{"compound": "WSnO5", "space_group": "Pmn2_1, orthorhombic", "system": "under 6 GPa pressure", "method": "PBEsol", "calculated band-gap energy [eV]": 0.65}
{"compound": "Ba2AlNbO6", "space_group": "Fm-3m", "method": "r²SCAN+rVV10", "θ_D from elastic constants [K]": 582.7}